First-principles data

crystal, theory, remark, electron barrier [eV], hole barrier [eV]
Cr/c-BN(001) interface, r²SCAN with HSE06 band edges, this method failed its lab check, 3.23, 2.55
Pd2Si/AlGaN2(10-10) interface, r²SCAN with HSE06 band edges, this method failed its lab check, 1.89, 2.30